Computed values

[r2SCAN+rVV10] TaNb3P4 [#11], 3 GPa: density of states within about 0.4 eV of the Fermi level = 0.573 states/eV per atom
[PBEsol] La2PAs [#166]: density of states within about 0.4 eV of the Fermi level = 0.220 states/eV per atom
[LDA] Au3Ag6In2 [#12]: density of states within about 0.4 eV of the Fermi level = 0.283 states/eV per atom
[HSEsol] Ti6C3S2 [#12], biaxial ε∥ = +1%, (100) plane: density of states within about 0.4 eV of the Fermi level = 0.354 states/eV per atom, energy relative to the unstrained cell = 2.434 meV/atom, mean in-plane stress, positive in tension = 3.060 GPa
[LDA+SOC] 1T-tantalum(IV) sulfide [#164]: density of states within about 0.4 eV of the Fermi level = 0.433 states/eV per atom, energy relative to the Fmm2 structure = 15.97 meV/atom
[r2SCAN+D3(BJ)] HfZrV2Se8 [#10], 1 GPa: density of states within about 0.4 eV of the Fermi level = 0.355 states/eV per atom, spin polarisation near the Fermi level = 64.40 %, largest spin moment on one atom = 1.458 μB
[vdW-DF2] CeY3Rh4P4 [#5] (remark: doubtful: the average over energy may be far from the value at the Fermi level itself, and can even change the other way): density of states within about 0.4 eV of the Fermi level = 1.039 states/eV per atom
[r²SCAN] Mo12IrRh3 [#202]: density of states within about 0.4 eV of the Fermi level = 1.109 states/eV per atom
[r²SCAN] Hf2Ta2S5Se3 [P3m1], at 6 GPa: density of states within about 0.4 eV of the Fermi level = 0.317 states/eV per atom
[r²SCAN] InGaAs2 [P4/mmm]: density of states within about 0.4 eV of the Fermi level = 0.527 states/eV per atom
[PBEsol] K4NiO4 [#12], FM: density of states within about 0.4 eV of the Fermi level = 0.640 states/eV per atom, spin polarisation near the Fermi level = -86.21 %, largest spin moment on one atom = 0.882 μB
[LDA] PtAuAg10 [#8], uniaxial strain ε = +1.6% along [010]: density of states within about 0.4 eV of the Fermi level = 0.295 states/eV per atom
[PBEsol] SrLaAg2Si2 [#51], using the SrLaZn2Si2 cell parameters: density of states within about 0.4 eV of the Fermi level = 0.496 states/eV per atom
[HSE06+D3(BJ)] Hf2NbTe6 [#162], P-31m ordered phase, 67% dissimilar pairs: density of states within about 0.4 eV of the Fermi level = 0.375 states/eV per atom
[PBEsol] Nb16CuPt [Cmmm], +0.8% biaxial strain in the (010) plane: density of states within about 0.4 eV of the Fermi level = 0.965 states/eV per atom, energy relative to the unstrained cell = 1.571 meV/atom, mean in-plane stress, positive in tension = 1.732 GPa
[r²SCAN] Hf4Fe3Pt [#47], AFM stacking of FM (100) layers: density of states within about 0.4 eV of the Fermi level = 0.578 states/eV per atom, largest spin moment on one atom = 1.464 μB, energy relative to the ferromagnetic start = 29.17 meV per Fe atom
[r²SCAN] Mg4La2AuAg [#38], biaxial ε∥ = +3.6%, (010) plane: density of states within about 0.4 eV of the Fermi level = 0.656 states/eV per atom, energy relative to the unstrained cell = 9.052 meV/atom, mean in-plane stress, positive in tension = 1.425 GPa
[HSE06] Pb2HfNbO6 [#139]: density of states within about 0.4 eV of the Fermi level = 0.359 states/eV per atom
[PBEsol] PdSn3 [#64], biaxial ε∥ = -0.5%, (001) plane: density of states within about 0.4 eV of the Fermi level = 0.365 states/eV per atom, energy relative to the unstrained cell = 0.573 meV/atom, mean in-plane stress, positive in tension = -0.679 GPa
[HSE06] NiCu15 [P-6m2]: density of states within about 0.4 eV of the Fermi level = 0.284 states/eV per atom
[LDA] La3Ag2NiGa2Sn [Imm2]: density of states within about 0.4 eV of the Fermi level = 0.691 states/eV per atom
[r²SCAN] Ga3Al4N3As4 [#44], applied [010]–[001] shear of +4.5%: density of states within about 0.4 eV of the Fermi level = 0.099 states/eV per atom, energy relative to the unstrained cell = 7.767 meV/atom, shear stress = 3.271 GPa
[vdW-DF2] Pt4Cu3AgAs8 [P-3m1]: density of states within about 0.4 eV of the Fermi level = 0.407 states/eV per atom
[r²SCAN] ε1-Cu3Ge [Pmmn]: density of states within about 0.4 eV of the Fermi level = 0.260 states/eV per atom
[vdW-DF-cx] CoIn2 [#70], 10 GPa: density of states within about 0.4 eV of the Fermi level = 0.862 states/eV per atom
[PBEsol] Mo6Al7 [#166]: density of states within about 0.4 eV of the Fermi level = 0.565 states/eV per atom
[HSE06] CoNi2Cu3Al6 [#6], biaxial ε∥ = +4.5%, (001) plane: density of states within about 0.4 eV of the Fermi level = 0.199 states/eV per atom, spin polarisation near the Fermi level = -7.99 %, largest spin moment on one atom = 1.406 μB
[HSE06] In5GaSe8 [#82], using the In5GaS8 cell parameters: density of states within about 0.4 eV of the Fermi level = 0.162 states/eV per atom
[PBEsol] Ir6Zn3Al2Ga [Cmmm]: density of states within about 0.4 eV of the Fermi level = 0.296 states/eV per atom
[rev-vdW-DF2] C12H36Br2P4Tc [#121], 1 GPa: density of states within about 0.4 eV of the Fermi level = 0.061 states/eV per atom, spin polarisation near the Fermi level = -67.90 %, largest spin moment on one atom = 0.778 μB
[r2SCAN-L] V4MnMo3 [#123], P4/mmm ordered phase, 33% dissimilar pairs: density of states within about 0.4 eV of the Fermi level = 0.722 states/eV per atom
[mBEEF] Fe2Co3Sn [#164]: density of states within about 0.4 eV of the Fermi level = 0.425 states/eV per atom, spin polarisation near the Fermi level = -31.88 %, largest spin moment on one atom = 3.091 μB